DFT results

When the (001) surface of MgLa2 (Cmcm) (14.3 Å film) is calculated with vdW-DF (remark: doubtful: it includes the strain energy of another functional's geometry), the surface formation energy is 0.84 J/m2.
When the (100) surface of Zn2GaPN4 (I-4) (11.1 Å film) is calculated with HSEsol (remark: doubtful: it includes the strain energy of another functional's geometry), the surface formation energy is 3.08 J/m2.
We ran DFT-r2SCAN on Mg6YSc3Co4 (Cm) and found that its atomic volume is 19.7 Å3/atom.
When Zr at the Bi position (Zr(Bi)) (site 2 of 2) in a sheet of SnGeBi4Te8 (1/8 substitution) is calculated with DFT-r2SCAN, the substitution energy E_sub is -1.43 eV.